DD-PBE0 + transition-state theory with r2SCAN prefactors run on a-In-Ga-Mg-O (In:Ga:Mg = 1:1:1) containing an H_i defect, 154-atom cell, configuration 6 (remark: a learned potential made the glass; the activation energy is too high, to judge by measurements on In-Ga-Zn oxides) finished: log10 defect diffusivity (cm²/s), 100 °C, E_F at conduction band minimum, trapping at q = -1 = -32.7, log10 defect diffusivity (cm²/s), 200 °C, E_F at conduction band minimum, trapping at q = -1 = -25.9, log10 defect diffusivity (cm²/s), 300 °C, E_F at conduction band minimum, trapping at q = -1 = -21.5, log10 defect diffusivity (cm²/s), 400 °C, E_F at conduction band minimum, trapping at q = -1 = -18.4
DD-RSH-CAM run on C-type Dy2O3, Ag interstitial defect (remark: a lower state may be missing; the carriers may be the host's own; less sure for a partly filled d or f shell; the host's gap may be too wide; this method missed its lab check) finished: ε(+2/+1) − E_v = 1.53 eV, E_c − ε(+2/+1) = 5.20 eV
HISS run on tetragonal SrTiO3 [I4/mcm], Co on Ti's site, net spin 3 μB at charge 0 and 4 μB at charge -1, in a metastable form at charge 0 (remark: depends on the cell's size; may include a distortion of the host itself; such barriers missed their lab check, and real ones can be far lower) finished: classical barrier for electron capture at charge state 0 (configuration-coordinate diagram) = 0.81 eV
rev-vdW-DF2 run on the reaction HCOOH* → CHOH* + O* on Ir(211) precovered with 1.6 acac per nm², 1.82 nm² cell, acac: acetylacetonate (remark: this method missed its lab check on clean surfaces' barriers; the layer has a lower arrangement that the search missed; counts from the reactant's rearranged layer; the top may be too high, as its layer is in a higher form than the reactant's; the search may have missed a lower arrangement of the layer; any barrier to entering the layer is left out) finished: apparent activation energy relative to the gas-phase reactant = -0.29 eV
harmonic transition-state theory on r2SCAN+rVV10//rev-vdW-DF2 run on reaction NbBr5* → NbBr4* + Br* on Si-terminated NbSi2(10-12) precovered with 6.5 Br per nm², surface cell area 1.53 nm² (remark: the same calculation in rev-vdW-DF2 missed its lab check on clean surfaces' barriers; the surface itself rearranges; the barrier may be far too high, as the top wasn't joined to the reactant; any barrier to entering the layer is left out; no saddle, as the path falls straight to the products; may be too fast, as any rise to the separated fragments isn't counted) finished: log10 of the reactive sticking coefficient at 300 °C, neglecting site blocking by the layer = -3.7
RPBE//rev-vdW-DF2 run on overlayer of NH2 on Al-terminated Ni2Al3(10-11), surface cell area 1.21 nm² (remark: not checked against measurements; the surface itself rearranges; at best metastable in rev-vdW-DF2; may be far too high, as forms that rebuild the surface were set aside) finished: average formation energy per adsorbate at a coverage of 14.1 nm⁻², relative to gas-phase NH3 and H2 = 0.06 eV
DLPNO-CCSD(T)/CBS//B3LYP-D4 plus ωB97M-V/SMD solvation run on transformation of TiF3(OSi(OH)3) into Si(OH)4 and TiF3(OH) by reaction with H2O under aqueous conditions, purely implicit solvation in pure water, undissociated molecules at 1 M (remark: checked against only a few measurements) finished: ΔG_rxn at 25 °C = 0.3 kJ/mol
rev-vdW-DF2 run on interstitial F atom beneath the Mo(100) surface, 1.3 F nm⁻², minimum-energy subsurface site no deeper than 2.15 Å (remark: this method missed its lab check on pure metals) finished: F absorption energy relative to gas-phase HF − ½ H2 (negative = exothermic) = 3.57 eV, ΔE relative to on-surface F = 5.26 eV